Simulation summary

When the (100) surface plane of CoPtNi intermetallic (Imm2) (slab thickness = 6.6 Å) is calculated with PBE, the surface energy is 2.09 J m-2.
We ran PW91 on the (10-10) surface plane of wurtzite InSb (slab thickness = 12.0 Å) (remark: doubtful: it includes the strain energy of another functional's geometry) and found that its surface energy is 0.34 J m-2.
When the (10-11) surface plane of SnP3 (tin phosphide) (R-3m) (slab thickness = 16.3 Å) is calculated with PBE+D3 (remark: doubtful: it includes the strain energy of another functional's geometry), the surface energy is 0.57 J m-2.
When the (001) surface plane of anti-rutile Ti2N (slab thickness = 7.5 Å) is calculated with rVV10, the surface energy is 2.87 J m-2.
When the (100) surface of IrCoGeSi (P21) (4.7 Å film) is calculated with PET-OMAD-S (machine-learned potential), the surface energy is 1.42 J m-2.
When the (11-20) surface plane of MgZnSe2 (magnesium zinc selenide) (P3m1) (slab thickness = 8.3 Å) is calculated with PBE, the surface energy is 0.32 J m-2.
We ran LDA on the (110) surface plane of half-Heusler NbFeSb (slab thickness = 10.4 Å) (remark: doubtful: it includes the strain energy of another functional's geometry) and found that its surface energy is 2.36 J m-2.
When the (0001) surface of ilmenite-type LiNbO3 (R-3) (9.5 Å film) is calculated with r²SCAN, the surface energy is 0.33 J m-2.
When the (001) surface plane of WMo2 intermetallic (Fmmm) (slab thickness = 13.4 Å) is calculated with PBEsol, the surface energy is 3.15 J m-2.
We ran PBE on the (010) surface plane of BeZn2S2Se (Imm2) (slab thickness = 5.6 Å) (remark: doubtful: it includes the strain energy of another functional's geometry) and found that its surface energy is 0.60 J m-2.
We ran PET-MAD-S 1.6 (machine-learned potential) on the (11-20) surface plane of ScAlN2 (scandium aluminum nitride) (P-6m2) (slab thickness = 3.5 Å) and found that its surface energy is 1.51 J m-2.
We ran revPBE+D3(BJ) on the (11-20) surface plane of In2GaSbAs2 (P3m1) (slab thickness = 4.4 Å) (remark: doubtful: it includes the strain energy of another functional's geometry) and found that its surface energy is 0.62 J m-2.
We ran PBE on the (110) surface plane of Nb2CN (P4/mmm) (slab thickness = 6.6 Å) (remark: doubtful: it includes the strain energy of another functional's geometry) and found that its surface energy is 1.33 J m-2.
We ran PBE on the (10-10) surface plane of wurtzite CdS (P6_3mc) (slab thickness = 14.5 Å) and found that its surface energy is 0.32 J m-2.
We ran PBE on the (11-20) surface plane of Ge3C (R3m) (slab thickness = 3.6 Å) (remark: doubtful: it includes the strain energy of another functional's geometry) and found that its surface energy is 0.43 J m-2.
When the (010) surface plane of YScN2 (yttrium scandium nitride) (C2/m) (slab thickness = 5.0 Å) is calculated with PBEsol, the surface energy is 2.77 J m-2.
We ran MACE-MPA-0 (machine-learned potential) on the (11-20) surface plane of Al2AsBi (P3m1) (slab thickness = 8.5 Å) and found that its surface energy is 0.30 J m-2.
When the (11-20) surface plane of CdInAlO4 (cadmium indium aluminum oxide) (R3m) (slab thickness = 6.7 Å) is calculated with SevenNet-0+D3(BJ) (machine-learned potential), the surface energy is 0.98 J m-2.
We ran PBE on the (10-10) surface of hcp Fe (P63/mmc) (4.3 Å film) (remark: doubtful) and found that its surface energy is 3.07 J m-2. Experimentally, Fe (δ, Im-3m) has a mean surface energy of 2.08 J/m² (solid at melting point).
When the (100) surface of Si3CGe2 (Imm2) (3.6 Å film) is calculated with LDA (remark: doubtful: it includes the strain energy of another functional's geometry), the surface energy is 1.05 J m-2.
When the (100) surface of HfNiGeSi (Pmn21) (5.8 Å film) is calculated with LDA (remark: doubtful: it includes the strain energy of another functional's geometry), the surface energy is 1.62 J m-2.
When the (100) surface plane of MoReNi4 intermetallic (C2/m) (slab thickness = 11.5 Å) is calculated with PBE, the surface energy is 2.49 J m-2.
We ran PBE+D3(BJ) on the (11-20) surface plane of In3PAsSb (P3m1) (slab thickness = 4.4 Å) (remark: doubtful: it includes the strain energy of another functional's geometry) and found that its surface energy is 0.51 J m-2.
When the (11-20) surface plane of niccolite (NiAs) (slab thickness = 3.6 Å) is calculated with revPBE+SOC (remark: doubtful: it includes the strain energy of another functional's geometry), the surface energy is 0.40 J m-2.